DFT results

YZnNiGe2 in I-4m2 by r2SCAN -> mean atomic volume 16.8 Å³/atom
Ca2IrRhO6 in C2/m, #12 by PBEsol -> total magnetic moment per atom 0.01 μ_B/atom
YAlN2 in Pna2_1, #33 by HSE06 -> calculated energy gap 3.53 eV
ordered Ba0.5Sr1.5Si3 in Amm2, #38 by PET-OMat-S (machine-learned potential) (remark: doubtful: the cell and its end members may not have kept one structure) -> ΔE_mix vs. Cmcm Sr2Si3 and Cmcm Ba2Si3 -1.828 meV/atom